{"formula": "TiZrC2", "sg": "No. 123", "xc": "DFT (PBEsol)", "E_form [eV per atom]": -0.8}
{"formula": "La2Pd3IrSi4", "sg": "No. 99", "xc": "r2SCAN meta-GGA", "remark": "doubtful: it includes the strain energy of another functional's geometry", "E_form [eV per atom]": -1.0}
{"formula": "BaCuTeF", "sg": "P4/nmm", "xc": "PBE+D3(BJ)", "E_form [eV per atom]": -1.9}
{"formula": "Sn3N4", "sg": "I-43d", "xc": "WC", "E_form [eV per atom]": 0.2}
{"formula": "L10 CoNi", "xc": "r2SCAN meta-GGA", "remark": "doubtful: it includes the strain energy of another functional's geometry", "E_form [eV per atom]": 0.0}
{"formula": "PdPt2Ni9", "sg": "No. 65", "xc": "DFT (PBE)", "E_form [eV per atom]": 0.0}
{"formula": "ZrGe3O8", "sg": "No. 65", "xc": "r2SCAN meta-GGA", "E_form [eV per atom]": -2.2}
{"formula": "Ba2InSbTe5", "sg": "No. 36", "xc": "DFT-LDA", "remark": "doubtful: it includes the strain energy of another functional's geometry", "E_form [eV per atom]": -0.9}
{"formula": "SrCaRu2O6", "sg": "No. 121", "xc": "optB88-vdW", "E_form [eV per atom]": -2.2}
{"formula": "1:2 ordered perovskite barium calcium tantalate", "xc": "MACE-MPA-0 (machine-learned potential)", "E_form [eV per atom]": -3.2}
{"formula": "TaWSe3Te", "sg": "P3m1", "xc": "PET-OMat-S (machine-learned potential)", "remark": "doubtful: it includes the strain energy of another functional's geometry", "E_form [eV per atom]": -0.5}
{"formula": "chalcopyrite ZnGeSb2", "xc": "revPBE+D3", "remark": "doubtful: it includes the strain energy of another functional's geometry", "E_form [eV per atom]": 0.0}
{"formula": "KLaZr2O6", "sg": "No. 25", "xc": "DFT (PBE)", "remark": "doubtful: it includes the strain energy of another functional's geometry", "E_form [eV per atom]": -3.2}
{"formula": "HfWTiN3", "sg": "Imm2", "xc": "vdW-DF-C09", "E_form [eV per atom]": -1.6}
{"formula": "HgZnSe2", "sg": "No. 166", "xc": "DFT (PBE)", "E_form [eV per atom]": -0.2}
{"formula": "InB3P2Sb2", "sg": "No. 160", "xc": "DFT (PBEsol)", "remark": "doubtful: it includes the strain energy of another functional's geometry", "E_form [eV per atom]": 0.2}
{"formula": "tantalum(IV) oxide (TaO2)", "sg": "No. 205", "xc": "DFT-LDA", "E_form [eV per atom]": -2.7}
{"formula": "InGaBiCl", "sg": "P3m1", "xc": "rev-vdW-DF2", "E_form [eV per atom]": -0.3}
{"formula": "SnGeTe2", "sg": "Cm", "xc": "DFT-LDA", "E_form [eV per atom]": -0.2}
{"formula": "AuSn3", "sg": "Fm-3m", "xc": "PBE+D3(BJ)", "E_form [eV per atom]": 0.0}
{"formula": "ZnCd3O4", "sg": "No. 107", "xc": "DFT-LDA", "remark": "doubtful: it includes the strain energy of another functional's geometry", "E_form [eV per atom]": -0.9}
{"formula": "CsCl-type rubidium bromide", "xc": "DFT-LDA", "E_form [eV per atom]": -2.2, "expt.": "RbBr (cubic, Fm-3m): formation enthalpy = -394.6 kJ/mol (298 K)"}
{"formula": "Mg10TlIn", "sg": "No. 5", "xc": "RPBE", "remark": "doubtful: it includes the strain energy of another functional's geometry", "E_form [eV per atom]": 0.0}
{"formula": "Fe4PtNi5", "sg": "No. 10", "xc": "SevenNet-0 (machine-learned potential)", "E_form [eV per atom]": 0.0}
{"formula": "GaAlNAs", "sg": "P-6m2", "xc": "SevenNet-0 (machine-learned potential)", "remark": "doubtful: it relaxed to a cell whose proportions differ from the given one's by over 8%", "E_form [eV per atom]": 0.2}
{"formula": "Co3Au3Sn2", "sg": "No. 166", "xc": "DFT (PBEsol)", "E_form [eV per atom]": 0.1}
{"formula": "BiAs3SeTe5", "sg": "No. 8", "xc": "PBE+D3(BJ)", "E_form [eV per atom]": 0.0}
{"formula": "SnTiO2S", "sg": "No. 25", "xc": "optB88-vdW", "remark": "doubtful: it relaxed to a cell whose proportions differ from the given one's by over 8%", "E_form [eV per atom]": -2.0}
{"formula": "HfZr2TiN4", "sg": "Cm", "xc": "PW91", "remark": "doubtful: it includes the strain energy of another functional's geometry", "E_form [eV per atom]": -1.9}
{"formula": "In2PAs", "sg": "R3m", "xc": "PBE+D2", "remark": "doubtful: it includes the strain energy of another functional's geometry", "E_form [eV per atom]": 0.0}
{"formula": "Sr2HfPbO6", "sg": "No. 123", "xc": "SevenNet-0 (machine-learned potential)", "E_form [eV per atom]": -2.5}
{"formula": "HfNb3N4", "sg": "No. 44", "xc": "DFT-LDA", "remark": "doubtful: it includes the strain energy of another functional's geometry", "E_form [eV per atom]": -1.7}